Computed values

## ScRu2GeP [I4mm]
HSE results
DOS within ~0.2 eV of EF: 0.269 states/eV per atom
polycrystalline shear modulus in the Voigt-Reuss-Hill approximation: 87.03 GPa
Hill-averaged Young's modulus: 225.9 GPa
elastic constant C11: 314.4 GPa
elastic constant C12: 141.5 GPa
elastic constant C13: 116.5 GPa